{"formula": "CdC2O4", "sg": "P21/c", "xc": "r²SCAN+rVV10", "mass density [g/cm3]": 4.16, "energy relative to the most stable decomposition products [meV per atom]": 88, "atomisation energy per atom [eV per atom]": 5.33}
{"formula": "AlN", "xc": "G0W0@r²SCAN, with spin-orbit coupling where it matters, at 300 K", "G0W0 hole density-of-states effective mass [m_0]": 1.70}